DFT results

tetragonal magnesium orthotitanate, V_Ti
functional: r2SCAN with HSE06 band edges
transition level above valence band (+2/+1): 0.86 eV
transition level below conduction band (+2/+1): 4.37 eV